Computed values

Crystal, Symmetry, Case, Theory, Remark, Calculated band gap energy at the crystal face [eV]
1T-GeI2(10-11) surface, -, terminated by I over Ge, r2SCAN+rVV10, -, 2.19
NbO4Ti(100) surface, #109, terminated by O over TiNbO2, r2SCAN+U, -, 0.33
M'-O4TaTm(001) surface, -, terminated by a half-occupied layer of O over a half-occupied layer of O and O, r2SCAN, 4f levels left out, 4.34
B4ErMo(010) surface, #55, terminated by B over B and Er, r2SCAN, 4f levels left out, 0.00
Ba4MgN6Si2(011) surface, #70, terminated by Ba over Ba and N, r2SCAN, -, 1.10
C7H7NO5U(01-2) surface, #2, terminated by H (out of O2H3) over O2H2 (out of O2H3) and C, r2SCAN+rVV10, -, 2.31
wurtzite TeZn(11-20) surface, -, terminated by TeZn over TeZn, r2SCAN+rVV10, -, 1.88
ZrGeO4, I41/amd, "(100) surface, ending in O over ZrGeO2", r2SCAN, -, 4.27